Crystal & Case & Method & Remark & Result \\
\hline
clean (100)-oriented TiN surface & reaction Mo(cht)(CO)3 → Mo(cht)(CO)2* + CO* (Mo(cht)(CO)3 = tricarbonyl(cycloheptatriene)molybdenum) at a full inhibitor layer of butylphosphonic acid (bound by BuPO3H2 → PC4H10O3* + ½ H2; 5.6 per nm²), A = 1.78 nm² per cell & rev-vdW-DF2//r2SCAN+rVV10 & not checked against measurements; a surface atom is drawn up, over an unknown barrier; from a constrained structure, not a true saddle; its electronic state is in doubt & transition-state energy (relative to the separated reactants) 9.04 eV; activation barrier (from the adsorbed state) 9.42 eV; shift of the transition-state energy by the inhibitor (inhibited less uninhibited surface, each at its best site) 9.62 eV \\
Ru (0001), bare & reaction MoO2Br2 → MoOBr2* + O*, A = 1.01 nm² per cell & r2SCAN+rVV10 & this method missed its lab check on barriers; a higher saddle may lie on the way; a lower path may exist; a structure isn't fully relaxed & transition-state energy (relative to the separated reactants) -2.71 eV \\
amorphous TiO2 with 4.1 OH per nm² & reaction [C4H10O3P]H* + Hf(NMe2)4 → [C4H10O3P]Hf(NMe2)3* + HNMe2 (Hf(NMe2)4 = tetrakis(dimethylamido)hafnium) at a full inhibitor layer of butylphosphonic acid (bound by BuPO3H2 + OH* → PC4H10O3* + H2O; 3.4 per nm²), 1.46 nm² cell & rev-vdW-DF2//r2SCAN+rVV10 & not checked against measurements; from a constrained structure, not a true saddle; one patch of a glass that a learned potential made & transition-state energy (relative to the separated reactants) -0.96 eV \\
F-terminated wurtzite ZnO(10$\bar{1}$0) with 11.9 F/nm² & ligand transfer F* + TiCl4 → Cl* + TiFCl3, which hands Cl to a top Zn atom (originally bonded to 4 F and 1 O), surface area of 1.34 nm² per cell & ωB97M-V//r2SCAN+rVV10 & r2SCAN+rVV10 missed its lab check on barriers; a higher saddle may lie on the way; a lower path may exist; the barrier may be largely the molecule's release from another site; the saddle covers only part of the step; the surface is metastable, as it has a lower form & transition-state energy (relative to the separated reactants) -0.69 eV; reverse barrier (from an intermediate) 0.89 eV \\
amorphous Al$_2$O$_3$ surface with an OH density of 7.2 nm⁻² & reaction Mo(CO)6 → Mo(CO)5* + CO at a full inhibitor layer of trichloro(propyl)silane (bound by Si(nPr)Cl3 + H* → SiC3H7Cl2* + HCl; 2.7 per nm²), A = 1.11 nm² per cell & rev-vdW-DF2//r2SCAN+rVV10 & not checked against measurements; a higher saddle may lie on the way; one patch of a glass that a learned potential made; the slab has a lower form & transition-state energy (relative to the separated reactants) 2.92 eV; activation barrier (from the adsorbed state) 3.52 eV \\
amorphous Si3N4 with 4.3 NH2 and 4.3 NH per nm² & reaction [C5H7O2]* + HfCp2Cl2 → Cl* + [C5H7O2]Hf(C5H5)2Cl (HfCp2Cl2 = dichlorobis(cyclopentadienyl)hafnium) at a full inhibitor layer of acetylacetone (enol) (bound by Hacac + NH2* → C5H7O2* + NH3; 3.4 per nm²), less one molecule per cell,, 1.16 nm² cell & rev-vdW-DF2//r2SCAN+rVV10 & not checked against measurements; a higher saddle may lie on the way; from a constrained structure, not a true saddle; its edge-sharing tetrahedra may be unusually reactive; one patch of a glass that a learned potential made; the slab has a lower form & transition-state energy (relative to the separated reactants) 2.84 eV; activation barrier (from the adsorbed state) 3.75 eV \\
amorphous SiO$_2$ surface with an OH density of 4.1 nm⁻² & reaction [C11H19O2]* + Hf(NMe2)4 → NMe2* + [C11H19O2]Hf(NMe2)3* (Hf(NMe2)4 = tetrakis(dimethylamido)hafnium) at a full inhibitor layer of 2,2,6,6-tetramethyl-3,5-heptanedione (enol) (bound by Hthd + OH* → C11H19O2* + H2O; 1.4 per nm²), less one molecule per cell,, A = 1.45 nm² per cell & HSE06-D3(BJ)//r2SCAN+rVV10 & not checked against measurements; from a constrained structure, not a true saddle; one patch of a glass that a learned potential made; the slab has a lower form & transition-state energy (relative to the separated reactants) 1.07 eV; activation barrier (from the adsorbed state) 2.23 eV \\
OH-covered Cu$_2$O(100) (5.6 bridging OH per nm²), a model for native Cu oxide & reaction O-H* + Ru(tmm)(CO)3 → O-Ru(CO)3(tmm·H)* (Ru(tmm)(CO)3 = tricarbonyl(trimethylenemethane)ruthenium) at a full inhibitor layer of 3-hexyne (bound by hexyne + H* → C6H11*; 2.8 per nm²), A = 1.43 nm² per cell & HSE06-D3(BJ)//r2SCAN+rVV10 & not checked against measurements & transition-state energy (relative to the separated reactants) 2.76 eV; activation barrier (from the adsorbed state) 3.25 eV; shift of the transition-state energy by the inhibitor (inhibited less uninhibited surface, each at its best site) 2.45 eV; reaction energy (from the separated reactants to the adsorbed products) 2.07 eV \\
amorphous HfO$_2$ surface with an OH density of 6.7 nm⁻² & reaction [C4H10N]* + HfCl4 → Cl* + [C4H10N]HfCl3 at a full inhibitor layer of butylamine (bound by BuNH2 + OH* → C4H10N* + H2O; 4.2 per nm²), A = 1.19 nm² per cell & ωB97M-V//r2SCAN+rVV10 & not checked against measurements; one patch of a glass that a learned potential made & transition-state energy (relative to the separated reactants) -0.17 eV; activation barrier (from the adsorbed state) 0.82 eV; reaction energy (from the separated reactants to the adsorbed products) -0.48 eV; reaction energy (from the separated reactants to the separated products) 0.42 eV \\
bare W(110) & reaction Hf(NEtMe)4 → C12H31HfN4* + H* (by C-H scission; Hf(NEtMe)4 = tetrakis(ethylmethylamido)hafnium) at a full inhibitor layer of acetylacetone (enol) (bound by Hacac → C5H7O2* + ½ H2; 2.7 per nm²), less one molecule per cell,, 1.48 nm² cell & r2SCAN+rVV10 & not checked against measurements; an unconfirmed saddle & transition-state energy (relative to the separated reactants) -0.46 eV; activation barrier (from the adsorbed state) 0.61 eV; shift of the transition-state energy by the inhibitor (inhibited less uninhibited surface, each at its best site) 2.95 eV \\
hydrogenated amorphous silicon carbonitride (SiCN:H) with 39% H (modelled as Si36N22C28H54) & reaction Si-CH3 + H2O → Si-OH + CH4 of one molecule with one Si-CH3 bond, mean over 3 typical bonds & r2SCAN+rVV10 & barely checked against measurements; the glass is a bond-switching model; probably about 0.2 eV too low, to judge by coupled cluster on molecules & transition-state energy (relative to the free gas and the empty glass) 1.84 eV; activation barrier (from the molecule's lowest state beside the bond) 2.39 eV \\
Mo (110), bare & reaction Ru(EtCp)2 → Ru(EtCp)* + EtCp* (Ru(EtCp)2 = bis(ethylcyclopentadienyl)ruthenium) at a full inhibitor layer of acetic acid (bound by AcOH → C2H3O* + O* + ½ H2; 3.9 per nm²), A = 1.54 nm² per cell & r2SCAN+rVV10 & not checked against measurements; from a constrained structure, not a true saddle; the top may be a constrained point on the way into the layer & transition-state energy (relative to the separated reactants) 1.63 eV; shift of the transition-state energy by the inhibitor (inhibited less uninhibited surface, each at its best site) 4.12 eV \\
Co (0001), bare & reaction Hf(NMe2)4 → Hf(NMe2)3* + NMe2* (Hf(NMe2)4 = tetrakis(dimethylamido)hafnium) at a full inhibitor layer of aniline (bound by aniline → C6H6N* + ½ H2; 2.0 per nm²), A = 1.47 nm² per cell & optB88-vdW//r2SCAN+rVV10 & not checked against measurements; the inhibitors move aside, over an unknown barrier & transition-state energy (relative to the separated reactants) -0.18 eV; activation barrier (from the adsorbed state) 1.11 eV; reaction energy (from the separated reactants to the adsorbed products) -0.86 eV \\
Si(100)-(2×1), with one Cl on each dimer atom & etch step (*Si)2(*SiCl)Si• + COF2(g) → (*Si)2(*SiCl)SiF + COF(g) (the dangling bond taking F from COF2), 1.18 nm² cell & HSE06-D3(BJ)//r2SCAN+rVV10 with a ωB97M-V cluster correction & r2SCAN+rVV10 missed its lab check on barriers; semilocal DFT tends to lower or remove radicals' barriers & transition-state energy (relative to the separated reactants) 1.30 eV; reverse barrier (from the adsorbed products) 1.91 eV \\
amorphous Al2SiO5 & reaction Si-O + HF → Si-F + H-O of one molecule with one Si-O bond, at one 1.7 Å bond picked as typical, with the attacked Si bonded to 4 O, and the leaving O to 2 Si and 1 Al at angles of 92° and 139° to the bond & r2SCAN+rVV10 & barely checked against measurements; a learned potential made the glass; other bonds change too; probably about 0.2 eV too low, to judge by coupled cluster on molecules; the search is unsure in glasses with a metal; includes a lasting rearrangement of the glass & transition-state energy (relative to the free gas and the empty glass) 1.02 eV \\
Cu (111), bare & reaction Ru(tmm)(CO)3 → Ru(tmm)(CO)2* + CO* (Ru(tmm)(CO)3 = tricarbonyl(trimethylenemethane)ruthenium) at a full inhibitor layer of 2,2,6,6-tetramethyl-3,5-heptanedione (enol) (bound by Hthd → C11H19O2* + ½ H2; 1.3 per nm²), A = 1.48 nm² per cell & r2SCAN+rVV10 & not checked against measurements; the inhibitors move aside, over an unknown barrier; the top may be a constrained point on the way into the layer & transition-state energy (relative to the separated reactants) -0.05 eV; shift of the transition-state energy by the inhibitor (inhibited less uninhibited surface, each at its best site) 0.71 eV \\
amorphous Si4O5N2 & reaction Si-O + HF → Si-F + H-O of one molecule with one Si-O bond, at one 1.61 Å bond picked as typical, with the attacked Si bonded to 2 O and 2 N, and the leaving O to 2 Si at an angle of 167° to the bond & PBE0-D3(BJ) on r2SCAN+rVV10 geometries & barely checked against measurements; a learned potential made the glass; other bonds change too; probably about 0.2 eV too low, to judge by coupled cluster on molecules; a higher saddle may lie on the way & transition-state energy (relative to the free gas and the empty glass) 1.19 eV; activation barrier (from the molecule's lowest state beside the bond) 1.48 eV \\
amorphous Si$_{36}$O$_{75}$H$_6$ cell representing SiO$_2$ with one OH per six silicon atoms & reaction Si-OH + NH3 → Si-NH2 + H2O of one molecule with one Si-OH bond, attack at Si with 4 O nearest neighbors, breaking a typical 1.61 Å bond to O, which has 1 H and 1 Si as neighbors and a bond angle of 123° & r2SCAN on r2SCAN+rVV10 geometries & barely checked against measurements; the glass is a bond-switching model; probably about 0.2 eV too low, to judge by coupled cluster on molecules & transition-state energy (relative to the free gas and the empty glass) 1.42 eV; activation barrier (from the molecule's lowest state beside the bond) 1.77 eV \\
bridged organosilica glass (SiCOH) with 25% CH$_2$ and 75% O bridges (simulated as Si$_{32}$C$_{16}$O$_{48}$H$_{32}$) & reaction Si-C + HF → Si-F + H-C of one molecule with one Si-C bond, for one 1.87 Å Si–C bond selected for low product energy, attacked Si coordinated by 2 O and 2 C, leaving C by 2 H and 2 Si, at 107°, 111° and 116° to the breaking bond & PBE0-D3(BJ) on r2SCAN+rVV10 geometries & barely checked against measurements; the glass is a bond-switching model; probably about 0.2 eV too low, to judge by coupled cluster on molecules & transition-state energy (relative to the free gas and the empty glass) 1.40 eV; activation barrier (from the molecule's lowest state beside the bond) 1.87 eV \\
hydroxylated monoclinic ZrO2(-111), with 4.5 bridging OH per nm² & reaction O-H* + HfCl4 → O-HfCl3* + HCl at a full inhibitor layer of aniline (bound by aniline + OH* → C6H6N* + H2O; 2.3 per nm²), less one molecule per cell,, 1.33 nm² cell & rev-vdW-DF2//r2SCAN+rVV10 & not checked against measurements; from a constrained structure, not a true saddle; the true top may be higher & transition-state energy (relative to the separated reactants) -1.62 eV; activation barrier (from the adsorbed state) 0.82 eV; shift of the transition-state energy by the inhibitor (inhibited less uninhibited surface, each at its best site) 0.34 eV \\
amorphous WO3 with 4.1 OH per nm² (a model of tungsten's native oxide) & reaction O-H* + Hf(NMe2)4 → O-Hf(NMe2)3* + HNMe2 (Hf(NMe2)4 = tetrakis(dimethylamido)hafnium) at a full inhibitor layer of acetic acid (bound by AcOH + OH* → C2H3O2* + H2O; 3.4 per nm²), 1.46 nm² cell & HSE06-D3(BJ)//r2SCAN+rVV10 & not checked against measurements; from a constrained structure, not a true saddle; its electronic state is in doubt; may be too low, as electrons probably enter the slab's coarsely sampled conduction band; one patch of a glass that a learned potential made; the true top may be higher & transition-state energy (relative to the separated reactants) -0.41 eV; activation barrier (from the adsorbed state) 0.91 eV; shift of the transition-state energy by the inhibitor (inhibited less uninhibited surface, each at its best site) 0.84 eV \\
bare C54-TiSi2(001) & reaction Ru(chd)(CO)3 → C9H7O3Ru* + H* (by C-H scission; Ru(chd)(CO)3 = tricarbonyl(1,3-cyclohexadiene)ruthenium), 1.57 nm² cell & optB88-vdW//r2SCAN+rVV10 & r2SCAN+rVV10 missed its lab check on barriers; the slab has a lower form & transition-state energy (relative to the separated reactants) -1.96 eV \\
La$_2$Si$_2$O$_7$ in non-crystalline form & reaction Si-O + H2O → Si-OH + H-O of one molecule with one Si-O bond, local environment of one typical 1.59 Å bond: 4 O around the attacked Si, 1 Si and 2 La around the leaving O, whose remaining bonds make 95° and 119° with that bond & PBE0-D3(BJ) on r2SCAN+rVV10 geometries & barely checked against measurements; a learned potential made the glass; other bonds change too; probably about 0.2 eV too low, to judge by coupled cluster on molecules; the search is unsure in glasses with a metal; the attacked bond doesn't fully break & transition-state energy (relative to the free gas and the empty glass) 1.15 eV; activation barrier (from the molecule's lowest state beside the bond) 0.95 eV \\
amorphous LaAlO3 & reaction La-O + NH3 → La-NH2 + H-O of one molecule with one La-O bond, at one 2.59 Å bond picked as typical, with the attacked La bonded to 7 O, and the leaving O to 1 Al and 3 La at angles of 92°, 99° and 102° to the bond & r2SCAN+rVV10 & barely checked against measurements; a learned potential made the glass; other bonds change too; probably about 0.2 eV too low, to judge by coupled cluster on molecules; the search is unsure in glasses with a metal; a higher saddle may lie on the way & transition-state energy (relative to the free gas and the empty glass) 1.84 eV; activation barrier (from the molecule's lowest state beside the bond) 1.61 eV \\